Formula & System & Functional & Remark & Highest occupied level of the slab (before the step, relative to vacuum) [eV] & Lowest unoccupied level of the slab (before the step, relative to vacuum) [eV] & Change in the cell's outward dipole (at the transition state, from the surface before the step) [e Å] \\
\hline
α-cristobalite SiO2(101) surface with 4.9 NH2 groups per nm² & etch step (*O)3SiF + H2O(g) → (*O)2SiF(OH) + *OH (H2O breaking the Si-O back bond), 1.63 nm² slab model & r²SCAN+rVV10 & the surface is metastable, as it has a lower form & -5.86 & -0.60 & -0.01 \\